{"compound": "c-BN", "system": "Ni-on-B substitution, charge -1, spin 1, about Cs symmetry, nucleus: B with 4 N at 1.49 to 1.59 Å, 2.56 Å from the atom with the most spin", "method": "PBEsol on HSE06 geometries", "isotropic component of the boron-11 hyperfine interaction [MHz]": 3.44, "¹¹B anisotropic hyperfine constant b (A∥ = a + 2b) [MHz]": 1.15, "nuclear quadrupole coupling constant of ¹¹B [MHz]": -0.62, "local spin population from Voronoi analysis [electrons]": 0.007}